As-doped diamond (Fd-3m) with [As] = 5.5×10²¹ cm⁻³ (3.12 at.% on C sites), periodic array of neutral dopants, at the undoped r2SCAN lattice, no spin-orbit coupling by r2SCAN meta-GGA (remark: not checked against measurements) → number of free electrons per dopant 1